Calculated properties

r2SCAN+D3(BJ) run on monoclinic VHf2S2Se3Te in #8 finished: average distance between Hf and its 6 nearest neighbours = 2.670 Å, average distance between V and its 6 nearest neighbours = 2.533 Å
r2SCAN+D3(BJ) run on monoclinic TiHf2S2Se4 in #12 finished: average distance between Hf and its 6 nearest neighbours = 2.594 Å